Computed values

* PtAlSn (100) surface [F-43m, no. 216]: GGA-PBEsol surface energy 1.30 J/m²
* InGa3Se5 (010) surface [I212121, no. 24]: r2SCAN+rVV10 surface energy 0.33 J/m²